Computed values

hexagonal HoNiAl intermetallic (P6̄2m, hexagonal) by the RPA on formation and cohesion (on r²SCAN's orbitals) → formation energy E_f at the RPA level -0.62 eV atom⁻¹